DFT results

CCSD(T)//ωB97X-D3(BJ) predicts that the formation of [SiF2]⁻ together with rearranged [SiH3O]⁺ by electron impact on SiF2(OSiH3)(g) (remark: not checked against measurements) has a thermochemical threshold E_th(0 K) of 9.58 eV. HSE06 on r2SCAN geometries gives an O atom (bonded to 3 In and 1 Ga; 3.36 Å from the defect) at interstitial H (charge +1; as a hydroxyl; nearest metals In at 2.6 Å, In at 2.7 Å, In at 2.7 Å, In at 3.0 Å and Ga at 3.0 Å) in amorphous In-Ga oxide (In:Ga = 1:1) (remark: such values missed their lab check; a learned potential made the glass; includes a lasting rearrangement of the glass) a ¹⁷O quadrupole coupling constant (C_Q) of 3.43 MHz. rev-vdW-DF2//r2SCAN+rVV10 gives an inhibitor layer of 1,2,4-triazole (bound by triazole → C2H3N3*) on bare Mo(110) (1.54 nm² cell) (remark: r2SCAN+rVV10 missed its lab check on layers' densities and losses) a stepwise reaction energy per added molecule for a coverage increase from 0 to 0.7 molecules/nm² of -4.53 eV, a stepwise reaction energy per added molecule for a coverage increase from 0.7 to 1.3 molecules/nm² of -4.56 eV, a stepwise reaction energy per added molecule for a coverage increase from 1.3 to 2 molecules/nm² of -5.03 eV, a stepwise reaction energy per added molecule for a coverage increase from 2 to 2.6 molecules/nm² of -4.38 eV and a stepwise reaction energy per added molecule for a coverage increase from 2.6 to 3.3 molecules/nm² of -2.11 eV. r2SCAN + a Boltzmann size-effect model gives B19 MoPt (monocrystalline with (110) top facet, current flow along [001], zero surface specularity) (remark: not checked against measurements; its bulk resistivity comes from a calculation that missed its lab check) a ρ(295 K) of a square wire, w = h = 5 nm of 72.2 μΩ·cm, a ρ(295 K) of a square wire, w = h = 10 nm of 52.7 μΩ·cm and a ρ(295 K) of a square wire, w = h = 20 nm of 42.5 μΩ·cm. LC-ωPBE-D3(BJ)/SMD//B3LYP-D4 gives the aqueous cleavage of the Si-H bond of Si(OSiH3)3-H (a cluster model of silicon's native oxide) by water (helped by HF) (3 further explicit waters, etchant at 1 mol/L, associative path) (remark: this method missed its lab check) a relative Gibbs energy of the pre-reactive complex (25 °C, separated reactants as zero) of 38.0 kJ/mol, a ΔG(separated reactants → TS1) for Si-O formation with 2 H transfers at 25 °C of 96.6 kJ/mol, a free energy ΔG of the reaction intermediate referenced to infinitely separated reactants (adduct, 25 °C) of 91.9 kJ/mol, a free-energy change at 25 °C on going from the separated reactants to the second transition state (in which Si–H breaks and 2 H transfers occur) of 113.4 kJ/mol and a relative free energy of the product complex (PC) at 25 °C, with the sum of the isolated reactants set to zero of -51.1 kJ/mol. B2GP-PLYP-D3(BJ)//ωB97X-D3(BJ) gives the CF3⁻ + Sb DEA channel of gaseous Sb(CF3) (remark: not checked against measurements) a thermochemical threshold E_th(0 K) of 0.33 eV. RPBE//rev-vdW-DF2 gives C2H6_ads on ruthenium (10-15) (remark: the same calculation in rev-vdW-DF2 missed its lab check) an adsorbate binding energy (negative = attractive) of 0.13 eV and a formation energy ΔE_f with respect to gaseous CH4 and H2 of 0.95 eV. r2SCAN ΔSCF on r2SCAN+rVV10 geometries predicts that a Co atom (bonded to 7 C) of intact adsorbed CoCp(CO)2 on amorphous Al2O3 surface with F at an areal density of 7.2 atoms/nm² (at a coverage of 0.90/nm²) (remark: its lab check passed, but had no case like this; one small patch, and a learned potential made the glass; the surface is metastable, as it has a lower form; its calibration, in a metal, may not carry over; a bond of the surface opens; less sure for a transition metal in a compound) has a BE(Co 2p3/2) relative to E_vac of the surface prior to adsorption (single-line experimental calibration) of 787.30 eV. LAK on r2SCAN geometries predicts that an H atom (neighbours Zn at 1.64 Å (which has 3 O), Zn at 1.85 Å (4 O); nearest O at 2.53 and 2.61 Å) at interstitial H (charge -1; as H on metal; nearest metals Zn at 1.6 Å, Zn at 1.9 Å, Zn at 2.6 Å, Ga at 2.8 Å and Zn at 3.2 Å) in non-crystalline In–Ga–Zn oxide with [In]:[Ga]:[Zn] = 1:1:2 (remark: such values missed their lab check, which had only other elements; a learned potential made the glass; usually not the lowest form at this charge) has a C_Q (e²qQ/h) of ²H of 0.045 MHz and an EFG tensor asymmetry of 0.74. HISS predicts that the O2 interstitial in melt-quenched amorphous InGaZnO4 (quench rate: 270 K/ps) (averaged over sites lining the voids) (remark: a learned potential made the glass; not checked against measurements, and a related check on crystals missed) has an E_c − ε(0/−2) of 1.01 eV, an E_c − ε(0/−1) of 1.25 eV and an E_c − ε(−1/−2) of 0.74 eV. rev-vdW-DF2 with HSE06 band edges gives a Bi-on-Zr substitution (Bi_Zr) in HfZrO4 in P-1 (ordered structure, atoms exchanged with the bulk elements) (remark: not checked against measurements) a formation energy with the Fermi level at midgap of 7.74 eV and a favored charge state for the Fermi level at the gap center of -1 e. r2SCAN with spin–orbit coupling gives bcc V (remark: not checked against measurements) a Fermi surface area (both spin channels included) of 87.0 Å⁻², an average Fermi velocity of 4.84 ×10⁵ m/s and a Fermi-level DOS per atom of 1.67 states/(eV atom). PBEsol on rescaled r2SCAN geometries gives a free-standing 1.77 nm thick (100) film of CoSi2 in Fm-3m (13 atomic layers, both faces Si-terminated, 300 K, current along [001]) (remark: not checked against measurements) a ballistic-limit G/W (chemical potential shift Δμ = -0.2 eV) of 19.7 G₀/nm, a ballistic-limit G/W (chemical potential shift Δμ = -0.1 eV) of 20.2 G₀/nm, a ballistic-limit G/W (chemical potential shift Δμ = +0.1 eV) of 18.6 G₀/nm and a ballistic-limit G/W (chemical potential shift Δμ = +0.2 eV) of 17.5 G₀/nm. DD-r2SCAN gives the Mg-vacancy pair (Mg_Si–Vac_N) in beta-Si3N4 (N site, CN = 3 (Si), d_avg = 1.74 Å, M = 1 μB (q = -2), 0 μB (q = -3)) (remark: the pair isn't bound at some charges) a generalized coordinate change ΔQ, charge states -2/-3 of 1.40 amu^½ Å and a maximum ionic displacement between the -2 and -3 charge states of 0.12 Å. detailed balance with unit sticking on optB88-vdW//rev-vdW-DF2 gives SiH3N(CH3)2/TaSi2(10-12) (Si-terminated) (remark: the same calculation in rev-vdW-DF2 missed its lab check on binding energies; some starts fell apart, so it may be short-lived) a log10(k_d/s⁻¹) for desorption at 200 °C of 3.9, a log10(k_d/s⁻¹) for desorption at 300 °C of 6.5 and a log10(k_d/s⁻¹) for desorption at 400 °C of 8.3. B2GP-PLYP-D3(BJ)//ωB97X-D3(BJ) gives the gas-phase dissociative ionization e⁻ + SnMe3(NMe2) → SnMe2(NMe2)⁺ + CH3 + 2 e⁻ (remark: not checked against measurements) a thermochemical threshold E_th(0 K) of 8.68 eV. B2GP-PLYP-D3(BJ)//ωB97X-D3(BJ) gives the gas-phase dissociative ionization e⁻ + Ru(EtCp)Et → Ru(EtCp) + C2H5⁺ + 2 e⁻ (remark: not checked against measurements) a thermochemical threshold E_th(0 K) of 11.34 eV. r2SCAN-D4/SMD//B3LYP-D4 with no outer waters and a literature proton hydration energy gives the protolytic equilibrium [Si(C3H2O4)(C3H3O4)(OH)(H2O)2] ⇌ H⁺ + [Si(C3H2O4)2(OH)(H2O)]⁻ + H2O in aqueous medium (ligand, in any protonation state: malonate) (remark: the same calculation in ωB97M-V/SMD missed its lab check; the method's mean absolute error on like measurements is 4.0 log units) a dissociation constant (pKa, 25 °C) of -5.9. DD-RSH-CAM gives a B-on-C substitution (B_C) in 3C-SiC (remark: a lower state may be missing; this method missed its lab check on levels) a zero-phonon line (ZPL) for electron capture at q = 0 of 1.60 eV, an E_rel (e⁻ capture at q = 0) of 0.39 eV, a mean energy of the phonons coupled to electron capture by a center of charge 0 of 88 meV, a HR factor S, lower limit (e⁻ capture, charge state 0) of 4.4, a classical activation energy for non-radiative electron capture by a centre of charge 0 of 0.94 eV and a luminescence peak if a centre of charge 0 captures an electron radiatively of 1.21 eV. detailed balance with unit sticking on RPBE//rev-vdW-DF2 gives CH3NCH2_ads on rhodium (111) (remark: the same calculation in rev-vdW-DF2 missed its lab check on binding energies) a log10(k_d/s⁻¹) for desorption at 200 °C of 11.7, a log10(k_d/s⁻¹) for desorption at 300 °C of 12.7 and a log10(k_d/s⁻¹) for desorption at 400 °C of 13.5. DFT (r2SCAN) gives an In atom (neighbours O at 2.08, 2.10, 2.11, 2.16, 2.25 and 2.28 Å; nearest metal In at 3.08 Å) in non-crystalline In–Ga–Zn oxide with [In]:[Ga]:[Zn] = 1:3:2 (melt-quench model no. 3, without defects) (remark: not checked against measurements; a learned potential made the glass) an initial-state In 1s core-level binding energy shift relative to the In average in the defect-free film of -0.52 eV. rev-vdW-DF2//r2SCAN+rVV10 predicts that the reaction O(surface) + 2 HCl(g) → 2 Cl(surface) + H2O(g) on rutile TiO2 with 7.8 substitutions per nm² (2 Cl for one O) on its originally clean (110) facet (lateral cell area of 1.15 nm²) (remark: not checked against measurements; a rebuilt layer, which a real surface needn't reach; sensitive to the slab's thickness) has an average reaction energy from zero to this coverage of -0.22 eV and a coverage-averaged reaction energy, 5.2 nm⁻² → this coverage of 0.48 eV. ωB97M-V//ωB97X-D3(BJ) predicts that gaseous SeOF4 (name: tetrafluorooxoselenium) has an electron affinity (adiabatic) of 3.79 eV. transition-state theory on r2SCAN+rVV10 predicts that the reaction [C4H8O]H* + Hf(NMe2)4 → [C4H8O]Hf(NMe2)3* + HNMe2 (Hf(NMe2)4 = tetrakis(dimethylamido)hafnium) at a full inhibitor layer of butanal (bound by butanal + H* → C4H9O*; 3.0 per nm²) on hydroxylated monoclinic ZrO2(-111), with 4.5 bridging OH per nm² (1.33 nm² cell, gas at 10 Pa) (remark: not checked against measurements; from a constrained structure, not a true saddle; the top may be a constrained point on the way into the layer; with estimated vibrations) has an Arrhenius activation energy for reaction from the adsorbed state (250 °C) of 0.71 eV, a log10 of the prefactor of the reaction from the adsorbed state in s⁻¹ at 250 °C of 7.7, a log10 of the surface reaction rate constant relative to the adsorbed state, k in s⁻¹, T = 250 °C of 0.9, a log10(k_−1/s⁻¹) for the reverse step at 250 °C of 3.7 and a log10 of the reaction probability at 250 °C of -11.7.